Calculated properties

crystal  case  method  remark  result
the aqueous equilibrium [Cr(H2O)6]³⁺ + SO4²⁻ ⇌ [Cr(SO4)(H2O)5]⁺ + H2O  ligand, in any protonation state: sulfate  r2SCAN-D4/SMD//B3LYP-D4 with 12 explicit outer waters  the same calculation in ωB97M-V/SMD missed its lab check; the method's mean absolute error on like measurements is 1.9 log units; a structure keeps a stray imaginary mode  common logarithm of the equilibrium binding constant at 25 °C 7.0
wurtzite-phase AlN in which phosphorus occupies 2.08% of the anion positions  supercell of Al48PN47, σij = 0 for all components  DFT (r2SCAN)  -  ε⊥^S (static, E ⊥ c) 7.93; static dielectric tensor component ε33 at fixed strain 9.43
OH-terminated α-cristobalite SiO2(101) bearing 4.9 single Si–OH groups per square nanometer  C atom (in C6H15HfN2; bonded to 3 H and C; 2.5 Å above the adsorbate-free surface's top heavy atom) of the adsorbed product of the step O-Hf(NEtMe)3* → O-Hf(NEtMe)(NMeCHMe)* + HNEtMe (earlier: Hf(NEtMe)4 binds at O-H and loses NEtMe as HNEtMe), 0.61 nm⁻² coverage  HSE06 ΔSCF on r2SCAN+rVV10 geometries  its lab check passed, but had no case like this; the product may have lower forms  C 1s binding energy (referenced to the vacuum level of the adsorbate-free surface, calibrated to one measured line) 289.32 eV
F_Ni substitutional defect 0.7 Å beneath the Ni-terminated (100) surface of δ-Ni2Si  b < a < c setting, F relaxes off-site  BEEF-vdW on rescaled rev-vdW-DF2 geometries  the same calculation in rev-vdW-DF2 missed its lab check on pure metals; the clean slab may be magnetic  substitutional defect formation energy E_f (F source: gaseous HF − ½ H2, Ni sink: ferromagnetic solid Ni) -0.34 eV
the gas-phase reaction SiEtCl3 → SiEtCl2 + Cl  -  CCSD(T)//PBE0-D3(BJ)  -  bond dissociation enthalpy (BDE) at 298 K 463.8 kJ mol⁻¹
bare rhodium(111)  MoCl5 adsorbed, A = 0.99 nm² per cell  optB88-vdW//r2SCAN+rVV10  not checked against measurements; its electronic state is in doubt; r2SCAN+rVV10's magnetism here may be an artefact  molecular adsorption energy (negative if bound) -4.23 eV
slab model of the monoclinic HfO2 (011) surface (P21/c, free-standing, 5 cation layers)  bare surfaces  r2SCAN+rVV10  not checked against measurements  average M–O_2c bond length at the higher-vacuum-level surface 2.03 Å; avg. O Bader charge (bound to 2 cations, higher-E_vac face) -1.29 e; average M–O_3c bond length at the higher-vacuum-level surface 2.11 Å; avg. O Bader charge (bound to 3 cations, higher-E_vac face) -1.28 e
non-crystalline InGaZnO4  O atom (of a hydroxyl; neighbours Zn at 2.03 Å (which has 3 O), In at 2.26 Å (5 O), In at 2.27 Å (6 O); H at 0.987 Å; 0.99 Å from the defect) at an O vacancy holding two H (charge +2; as one H on metal and a hydroxyl; the missing O was bonded to 3 In and 1 Zn; nearest metals In at 1.8 Å, Zn at 2.0 Å, In at 2.4 Å, In at 2.6 Å and Ga at 3.5 Å)  DFT (r2SCAN)  not checked against measurements; a learned potential made the glass; includes a lasting rearrangement of the glass; without the cell's charged background, about 0.2 eV higher per unit of positive charge; with the core hole its sign may differ  initial-state contribution to the O 1s binding energy shift from the average over O atoms in the defect-free film 1.42 eV; O 1s binding energy shift in the initial-state approximation, relative to the same atom without the defect 1.13 eV